{"formula": "Ca-substituted InP (F-43m, In-site dopant fraction 6.25%, dopant concentration 1.2×10²¹ cm⁻³)", "case": "periodic doping, neutral charge state, lattice vectors held at pristine r2SCAN+rVV10 values, SOC off", "xc": "LAK on r2SCAN geometries", "remark": "not checked against measurements", "number of valence-band holes per acceptor": 1}
{"formula": "a-Ga-Zn-O (cation ratio Ga:Zn = 1:5)", "case": "O atom (bonded to 4 Zn; 3.05 Å from the defect) at an O vacancy holding two H (charge +2; as one H on metal and a hydroxyl; the missing O was bonded to 4 Zn; nearest metals Zn at 1.9 Å, Zn at 1.9 Å, Zn at 2.3 Å, Zn at 2.9 Å and Zn at 3.1 Å)", "xc": "LAK on r2SCAN geometries", "remark": "such values missed their lab check; a learned potential made the glass", "electric quadrupole coupling constant C_Q of the O-17 nucleus [MHz]": 1.90}
{"formula": "gas-phase oxidative addition RhCp + HF → RhHCpF", "xc": "transition-state theory with Eckart tunneling on CCSD(T)//ωB97X-D3(BJ)", "remark": "the same calculation in ωB97M-V missed its lab check on rates; needs a change of spin, so may be far slower; may be far slower at low pressure; its basis overbinds saddles with such heavy atoms, so the barrier is probably too low", "log10 of the high-pressure-limit rate constant (cm³ molecule⁻¹ s⁻¹) for the singlet pathway at 100 °C": -14.2, "log10 of the high-pressure-limit rate constant (cm³ molecule⁻¹ s⁻¹) for the singlet pathway at 200 °C": -13.9, "log10 of the high-pressure-limit rate constant (cm³ molecule⁻¹ s⁻¹) for the singlet pathway at 300 °C": -13.6, "log10 of the high-pressure-limit rate constant (cm³ molecule⁻¹ s⁻¹) for the singlet pathway at 400 °C": -13.4}
{"formula": "Mo₃Si(110) surface reaction SiH₄* → SiH₃* + H* (Si-terminated slab, 17.7 at./nm² of preadsorbed Si)", "case": "simulation cell of 1.35 nm² in the surface plane", "xc": "rev-vdW-DF2", "remark": "this method missed its lab check on clean surfaces' barriers; the surface itself rearranges; the layer rearranges into a lower form than its reference; the saddle has no imaginary mode on a rigid slab; the search may have missed a lower arrangement of the layer", "Ea,rev (from separately adsorbed products) [eV]": 1.29}
{"formula": "bare Si(001)-2×1", "case": "reaction SiH3Cl(g) → SiH2Cl* + H* (dissociative adsorption) at facing atoms of two dimer rows (bare Si and bare Si), periodic cell with a 2.36 nm² cross section", "xc": "transition-state theory on rev-vdW-DF2//r2SCAN+rVV10", "remark": "r2SCAN+rVV10 missed its lab check on barriers", "log10(k/s⁻¹) from the adsorbed state at 800 °C": 10.8, "log10(k/s⁻¹) from the adsorbed state at 1000 °C": 10.9}
{"formula": "gas-phase oxidative addition WCp2 + Cl2 → WCp2Cl2", "xc": "ωB97M-V//ωB97X-D3(BJ)", "remark": "this method missed its lab check on transition metals' reaction enthalpies; strong spin-orbit coupling is left out", "enthalpy change of the reaction at 298 K [kJ mol⁻¹]": -443.9, "Gibbs free energy of the products relative to the reactants at 100 °C and 1 bar [kJ mol⁻¹]": -379.0, "Gibbs free energy of the products relative to the reactants at 200 °C and 1 bar [kJ mol⁻¹]": -361.9, "Gibbs free energy of the products relative to the reactants at 300 °C and 1 bar [kJ mol⁻¹]": -344.9, "Gibbs free energy of the products relative to the reactants at 400 °C and 1 bar [kJ mol⁻¹]": -328.1}
{"formula": "Ti3SiC2", "sg": "P63/mmc", "case": "Bi on Ti's site, the lowest of the inequivalent sites", "xc": "RPBE on r2SCAN geometries", "remark": "not checked against measurements", "solution energy of Bi relative to bulk Bi and bulk Ti [eV]": 5.94}
{"formula": "α-germanium", "case": "C_Ge–V_Ge complex, at the measured lattice, charge -1, spin 1/2, about Cs symmetry, nucleus: Ge with 4 Ge at 2.44 to 2.46 Å, 5.8 Å from the atom with the most spin, mean of 2 alike", "xc": "DFT-HSE06", "remark": "sensitive to the k-mesh; the isotropic part lacks core polarization", "principal HFCC A(⁷³Ge), smallest in magnitude [MHz]": -1.22, "⁷³Ge A-tensor principal component (second largest in magnitude) [MHz]": -1.46, "germanium-73 hyperfine interaction along the principal axis of strongest coupling [MHz]": -4.38}
{"formula": "cubic boron nitride", "case": "Bᵢ, M_tot = 0 μ_B at q = +1, M_tot = 1 μ_B at q = 0, metastable state at q = 0", "xc": "HISS", "remark": "such values missed their lab check", "vertical emission energy for radiative electron capture at charge state +1 [eV]": 1.00, "vertical photoionization energy for electron emission from charge state 0 [eV]": 2.49, "vertical emission energy for radiative capture of a hole by the defect in charge state 0 [eV]": 4.16, "vertical photoionisation energy for hole release from charge state +1 [eV]": 5.65}
{"formula": "clean GaAs(110)", "case": "reaction Ga(CH3)3(g) → Ga(CH3)2* + CH3* (dissociative adsorption; Ga(CH3)2 goes to the N atom and CH3 to the Ga atom) at two bonded surface atoms (bare Ga and bare N), 1.35 nm² cell", "xc": "r2SCAN+rVV10", "zero-point energy correction to the reaction energy from the separated reactants to the product [eV]": 0.07}
{"formula": "InGaZnO4 (R3m) with Ge on 4% of the Zn sites (4.9×10²⁰ cm⁻³)", "case": "crystal with Ga and Zn in separate layers, periodic array of neutral dopants, at the undoped r2SCAN lattice, no spin-orbit coupling", "xc": "TASK on r2SCAN geometries", "remark": "not checked against measurements", "root-mean-square matrix element for electron scattering by dopants, multiplied by the cell volume, at wavevector transfer 0.50 Å⁻¹ and 0.80 eV from the band edge [eV Å³]": 130}
{"formula": "a-HfO₂-coated a-Al₂O₃", "case": "Al atom (bonded to 5 O at 1.77 to 1.94 Å; 2.3 Å from the defect's centre; 2.1 Å into the amorphous Al2O3 from the interface) at interstitial H (charge +1; 1.9 Å into the amorphous Al2O3 from the interface) in a stack", "xc": "r2SCAN ΔSCF on HSE06 geometries", "remark": "atoms' shifts narrowly missed their lab check; one small model of the interface; the frozen core made Al's shifts 12% off in test molecules", "Al 2p core-level shift relative to the same atom in the defect-free structure [eV]": 0.76}
{"formula": "SiO₂(101) (α-cristobalite, 4.9 single silanols/nm²)", "case": "band of the O-H stretch of OH bonded to Si (the lower in wavenumber of 2 such; one mode per cell) at the reacting site after the step Y-O-H* + HfCl4 → Y-O-HfCl3* + HCl (earlier: YCp3 binds at O-H and loses Cp as CpH, then H2O replaces the grafted group's Cp with OH, releasing CpH (twice)), lateral cell size 1.6 nm²", "xc": "rev-vdW-DF2", "remark": "one OH had gained or lost an atom beforehand, which the equation doesn't show; the product may have lower forms", "average interatomic distance in the bonds that stretch [Å]": 0.976}
{"formula": "one Sb adatom on bare c-TaN(100) (distorted)", "xc": "RPBE", "remark": "not checked against measurements; a soft, vacancy-free slab, unlike the real crystal", "adatom adsorption energy, E_ads = E(slab+atom) − E(slab) − E(atom) [eV]": -2.323}
{"formula": "a parallel bilayer of CdI2-type CaBr2 sliding from AbC AbC to AbC BcA stacking", "case": "sites lettered from the bottom, anions in capitals", "xc": "rev-vdW-DF2", "remark": "not checked against measurements; sensitive to the choice of valence shells", "interlayer binding energy (in AbC BcA stacking) [meV/Å²]": 10.31, "interlayer sliding barrier out of the AbC BcA stacking [meV per unit cell]": 14.49, "sliding barrier per area (out of AbC BcA stacking) [meV/Å²]": 0.941, "sliding barrier out of AbC AbC stacking [meV per unit cell]": 13.95, "peak interlayer shear stress (out of AbC BcA stacking) [MPa]": 196}
{"formula": "O interstitial at the a-SiO₂/a-InGaZnO₄ interface, structural model 2", "case": "z = 5.2 Å into a-InGaZnO₄ (z = 0 at interface 2), nearest bonded atoms 1 O at q = +2, 1 Si and 2 Zn at q = -2", "xc": "TASK", "remark": "one site in one model; shallow levels aren't counted; the defect moves or rebonds away from this site; its depth differs with its charge", "equilibrium charge state for EF = E_VBM of a-InGaZnO₄ [e]": 1, "most stable charge state when EF lies at the CBM of a-InGaZnO₄ [e]": -2}
{"formula": "an O vacancy near the interface of HfO2 on Si(001)", "case": "1.1 Å into the amorphous HfO2 from interface 1, the upper (001) face of Si against HfO2, total charge 0, reaction: the O vacancy + H2 → 2 H on its cations", "xc": "DFT-r2SCAN", "remark": "one path at one site in one model; the bonds that change differ from those named; the reactants have a lower arrangement; not checked against measurements", "initial-state energy, EIS, with the lone neutral site and H₂ in the gas phase as the energy zero [eV]": 0.40}
{"formula": "near-interface O vacancy at SiO₂ on fully relaxed Si₀.₂₅Ge₀.₇₅(001)", "case": "3.1 Å inside amorphous SiO₂ from interface 1, site coordinated by 2 Si, Fermi level at the valence band maximum of Si₀.₂₅Ge₀.₇₅, relative to O₂ molecules", "xc": "DFT-r2SCAN", "remark": "one site in one model; not checked against measurements", "E_form(q = 0) [eV]": 5.77}
{"formula": "ordered Hf₀.₅Zr₀.₅O₂", "sg": "Pc", "case": "C_O–Hᵢ complex, O site, 2 Hf + 1 Zr neighbours at a mean 2.11 Å, net moment 1 μB at charge +2 and 0 μB at charge +1, metastable form at charge +1", "xc": "DFT-r2SCAN", "remark": "it has rearranged away from the named sites; one charge is never the lowest (negative U); such energies were too low in their lab check", "vertical emission energy for radiative electron capture at charge state +2 [eV]": 1.80, "vertical photoionization energy for electron emission from charge state +1 [eV]": 3.86}
{"formula": "a-Ta₂O₅ functionalized with OH at 4.7 groups/nm²", "case": "Ti atom (in C9H21O3Ti; bonded to 3 O, and to 3 O of the surface) of the adsorbed product of the step O-H* + Ti(OiPr)4 → O-Ti(OiPr)3* + iPrOH, surface coverage 0.79 nm⁻²", "xc": "HSE06 ΔSCF on r2SCAN+rVV10 geometries", "remark": "its lab check passed, but had no case like this; one small patch, and a learned potential made the glass; the surface is metastable, as it has a lower form; its calibration, in a metal, may not carry over; the product may have lower forms; less sure for a transition metal in a compound", "Ti 2p3/2 core ionization energy (relative to the vacuum level of the surface with no adsorbate, calibrated using one experimental peak) [eV]": 462.62}
{"formula": "wurtzite GaN co-doped with Be (25% of cation sites) and Zr (25% of cation sites)", "case": "stress-free, Ga₂₄Be₁₂Zr₁₂N₄₈ SQS supercell, one configuration", "xc": "DFT-PBEsol", "remark": "not checked against measurements", "κ⊥ (static, perpendicular to c, fixed strain)": 13.21, "c-axis static dielectric constant, strain-clamped": 20.64}
{"formula": "vacancy-compensated Zn-doped Pca2₁ ZrO₂, Zn on 3.12% of cation sites and vacancies on 1.56% of O sites", "case": "film orientation (001), biaxial strain 0%, one Zr₃₁ZnO₆₃ SQS, switching path: uniform, via tetragonal", "xc": "r2SCAN+rVV10", "V/N_cation at the transition state [Å3]": 33.93, "theoretical band gap (at the transition state) [eV]": 4.23}
{"formula": "a-In-Zn-O (cation ratio In:Zn = 1:2)", "case": "O atom (of a hydroxyl; neighbours Zn at 2.05 Å (which has 4 O), Zn at 2.10 Å (5 O), In at 2.30 Å (6 O); H at 0.969 Å; 0.97 Å from the defect) at interstitial H (charge +1; as a hydroxyl; nearest metals Zn at 2.4 Å, Zn at 2.5 Å, Zn at 2.6 Å, Zn at 2.7 Å and In at 2.7 Å), 1 eV broadening applied, energy calibrant: measured ZnO peak", "xc": "r2SCAN with a full core hole", "remark": "not checked against measurements; a learned potential made the glass", "oxygen K-edge photoabsorption cross section at peak 1 of 3 [Mb]": 1.27, "oxygen K-edge photoabsorption cross section at peak 2 of 3 [Mb]": 1.02, "absolute height of the 3rd of 3 oxygen K-edge absorption peaks [Mb]": 0.54}
{"formula": "Mg impurity at the Mo(110)/bcc-Ta(110) coincidence-site-lattice interface", "case": "one impurity atom per 0.63 nm², near-coincidence match of 9:8 surface cells, in-plane rotation 19.5°, misfit accommodated by straining the tantalum 1.1% and 1.1%", "xc": "DFT-r2SCAN", "remark": "this method missed its lab check; an idealized interface, with no sites tried inside the Ta; an atom of the conductor has entered the other material", "ΔW_sep per solute atom (Rice-Wang), solute on the Mo fracture surface, negative for embrittlement [eV]": -2.41, "change in work of separation per area for cleavage that leaves the solute on molybdenum [J/m2]": -0.61}